We ran rev-vdW-DF2 on surface-bound NH2NH on (001)-oriented, Mo/N-terminated beta-phase Mo2N and found that its nearest-neighbour N_ads–Mo_surf distance is 2.17 Å, its N–H bond distance in the adsorbate is 1.03 Å and its intra-adsorbate N–N bond length is 1.46 Å.
We ran r2SCAN+rVV10 on a 6-atom Ir cluster on TiN(111) terminated by a complete NH layer at the positions of the next N layer (lowest total energy among the structures sampled, no cluster-surface reaction) (remark: this method missed its lab check; a larger cell may hold a lower, longer shape; rests on an intact structure that is metastable against reacting with the surface; an idealized termination) and found that its binding energy per atom relative to isolated adatoms (positive = bound) is 1.63 eV, its detachment energy of one atom to an isolated adatom is 2.71 eV, its E_4 + E_2 − EN (adsorbed clusters, N the total number of atoms) is 4.21 eV and its E_3 + E_3 − EN (adsorbed clusters, N the total number of atoms) is 4.39 eV.
We ran transition-state theory on optB88-vdW//r2SCAN+rVV10 on dimethylbis(methylcyclopentadienyl)hafnium adsorbed on a full inhibitor layer of aniline (bound by aniline → C6H6N* + ½ H2; 2.0 per nm²) on pristine W(110) (1.48 nm² supercell, gas pressure 10 Pa) (remark: not checked against measurements; with estimated vibrations) and found that its log10 θeq of the intact molecule at 250 °C, neglecting reactions is -4.1.
We ran transition-state theory on r2SCAN-D4//PBE0-D3(BJ) on the gas-phase reaction ScCp3 + H2O → ScCp2(OH) + CpH (remark: not checked against measurements; the reactants first form a complex; the barrier from the reactants' complex may be much higher) and found that its log10 k_eff (s⁻¹) per molecule at 100 Pa co-reactant pressure and 200 °C is 6.5, its log10 k_eff (s⁻¹) per molecule at 100 Pa co-reactant pressure and 300 °C is 5.8 and its log10 k_eff (s⁻¹) per molecule at 100 Pa co-reactant pressure and 400 °C is 5.4.
When the etch step (*Si)3Si• + SF6(g) → (*Si)3SiF + SF5(g) (the dangling bond taking F from SF6) on Si(111), with one F on each top Si atom (1.15 nm² cell) is calculated with HSE06-D3(BJ)//r2SCAN+rVV10 (remark: not checked against measurements), the pre-reaction adsorption energy, negative for a bound state is -0.19 eV, the reaction energy at infinite separation of both reactants and products is -1.23 eV, the reaction energy with products still adsorbed, relative to the separated reactants is -1.39 eV and the desorption energy of the volatile product is 0.16 eV.
We ran r2SCAN+rVV10 on fluorinated rutile-phase TiO2(110) in a rearranged configuration with bridging and terminal fluorine, at an adsorbed HF loading of 7.0/nm² (1.15 nm² surface cell) (remark: a rebuilt layer, which a real surface needn't reach; sensitive to the slab's thickness) and found that its average Bader atomic charge before the modification, for lifted surface Ti bonded to 2 of the added F is 2.41 e, its mean q_Bader(Ti) after modification, lifted surface Ti bonded to 2 added F atoms is 2.48 e, its average length of the intact Ti–O back bonds before surface modification (lifted surface Ti bonded to 2 added F) is 1.865 Å and its avg. Ti–O backbond length, post-modification (intact bonds only, raised surface Ti with 2 added F attached) is 2.087 Å.
When an O vacancy with added S near the interface of amorphous HfO2 on amorphous In2O3 (0.6 Å into the amorphous In2O3 from interface 1) is calculated with HSE06 hybrid DFT (remark: one site in one model), the spin-only total magnetic moment of the supercell, charge state +2 is 0.00 μ_B, the closest-neighbor bond length of the S atom, to O, charge state +2 is 1.633 Å and the q_IAO(S), charge state +2 is 0.33 e.
We ran CCSD(T)//ωB97X-D3(BJ) on gaseous Si(iPr)Cl2 (name: dichloro(isopropyl)silicon) and found that its electron affinity (adiabatic) is 2.28 eV.